First-principles data

Mn6GaSn in P-6m2
functional: PBEsol
volume: 12.4 Å³ per atom

germanium tetrafluoride in I4/mmm, at 2 GPa
functional: PBE+D3(BJ)
mean electron effective mass: 0.68 electron masses

Ag2TaNbO6 in R-3
functional: LDA
formation energy: -2.24 eV per atom

ZrTiSe4 in P-4m2
functional: SCAN
calculated band gap: 0.28 eV

GeSi2C2Sn in P3m1, under biaxial strain of +1.2% in the (0001) plane
functional: PBEsol
strain normal to the (0001) plane: -0.478 %

Zn2AsBr in P2
functional: PBE+D3(BJ)
shortest distance from As to its first shell of neighbours: 2.374 Å
longest distance from As to its first shell of neighbours: 2.532 Å

magnesium antimonate in P-421m
functional: r2SCAN
remark: doubtful
hole mass (harmonic mean over directions): 5.617 m_e

W2MoC2Si in Amm2
functional: LDA
density of states within about 0.2 eV of the Fermi level: 0.417 states/eV per atom

Cd2Zn6S7Se in P3m1, under biaxial strain of +1.6% in the (0001) plane
functional: PBEsol
remark: doubtful
mean in-plane stress, positive in tension: 2.045 GPa

NbReS2Se2 in P-6m2, under biaxial strain of +1.5% in the (0001) plane
functional: r²SCAN+D3(BJ)
strain normal to the (0001) plane: -0.241 %

MnCd in Pm-3m
functional: PBE
density: 7.831 g/cm³
mean distance to the nearest neighbour: 2.846 Å
lattice constant a: 3.286 Å
mean distance from the Cd site to its 8 nearest neighbours: 2.846 Å

Mg4VN4 in P-43m, under biaxial strain of -1.2% in the (001) plane
functional: PBEsol
density of states within about 0.2 eV of the Fermi level: 0.319 states/eV per atom
spin polarisation near the Fermi level: 99.04 %
largest spin moment on one atom: 0.956 μB
energy relative to the unstrained cell: 3.173 meV/atom
mean in-plane stress, positive in tension: -3.458 GPa

tetragonal hafnium oxide, under biaxial strain of +1% in the (001) plane
functional: GW (G0W0 from PBE)
calculated band gap: 5.97 eV
expt.: unstrained HfO2 (monoclinic, P21/c): band gap 5.7 eV

aluminum niobate in P-4m2, at 5 GPa
functional: optB86b-vdW
remark: doubtful
hole mass (harmonic mean over directions): 1.066 m_e

SnF2 in P41212
functional: PBE
lowest optical phonon at the zone centre (negative if imaginary): 31.30 cm⁻¹

TaCo3 in R-3m, +3% axial strain in the [0001] direction
functional: EAM (force field)
energy relative to the unstrained cell: 8.592 meV/atom
uniaxial stress, positive in tension: 7.552 GPa

CoPdNi in P3m1, under biaxial strain of -3% in the (11-20) plane
functional: PBEsol
density of states within about 0.2 eV of the Fermi level: 1.168 states/eV per atom
mean Fermi velocity: 3.053 10⁵ m/s
spin polarisation near the Fermi level: -71.78 %
largest spin moment on one atom: 1.781 μB
energy relative to the unstrained cell: 27.14 meV/atom
mean in-plane stress, positive in tension: -11.96 GPa

HfZrN in Cmmm
functional: r²SCAN+rVV10
density of states at the Fermi level: 0.415 states/eV per atom

BaZrPb2Se7 in Imma
functional: PBEsol
volume: 30.2 Å³ per atom

Ga3As2Sb in C2221
functional: r2SCAN
remark: doubtful: it includes the strain energy of another functional's geometry
energy relative to the I-4m2 order: -7.286 meV/atom

HfSn3O8 in Pmmm, under biaxial strain of +4.5% in the (010) plane
functional: PBE
energy relative to the unstrained cell: 66.70 meV/atom
mean in-plane stress, positive in tension: 16.66 GPa

Sc2GaAl3N6 in Cm, under biaxial strain of +2% in the (100) plane
functional: PBE
volume: 10.1 Å³ per atom

ThSn2O6 in P-31m
functional: PBEsol
mean electronic relative permittivity: 4.301
long-wavelength refractive index (mean over directions): 2.074
birefringence (extraordinary less ordinary index): -0.054

gallium vanadate in Cmmm, at 15 GPa
functional: revTPSS
calculated band gap: 0.53 eV